formula & symmetry & system & method & remark & ΔE_sub [eV] \\
\hline
As2 Sc3 Te1 & P6_3/mmc, No. 194 & Se on the Te site (Se_Te), site fraction 1/8 & r2SCAN+SOC & doubtful: it includes the strain energy of another functional's geometry & -0.8 \\
Sr2Pd intermetallic & I4/mmm, No. 139 & Pt on the Pd site (Pt_Pd), site fraction 1/9 & r2SCAN meta-GGA & - & -0.7 \\
ZrSnSe4 (zirconium tin selenide) & I-4, No. 82 & Nb on the Sn site (Nb_Sn), site fraction 1/5 & r2SCAN meta-GGA & - & -0.5 \\
Y2Pt3CuGe4 & C222 & Ni substituting for Pt (4-fold site), 1 in 9 & r2SCAN meta-GGA & - & 0.7 \\
BaV3O8 (barium vanadium oxide) & P2_1/m, No. 11 & Sr on the Ba site (Sr_Ba), site fraction 1/4 & r2SCAN meta-GGA & - & 0.6 \\
S2 Si1 & P2_1/c, No. 14 & Zn on the Si site (Zn_Si), site fraction 1/12 & r2SCAN+D3(BJ) & - & 3.2 \\
Ba2WO5 & Pnma & Mo substituting for W, 1 in 4 & r2SCAN meta-GGA & doubtful & 1.0 \\
rock salt NbC & Fm-3m, No. 225 & Ru on the Nb site (Ru_Nb), site fraction 1/16 & MACE-MPA-0 (machine-learned potential) & - & 3.0 \\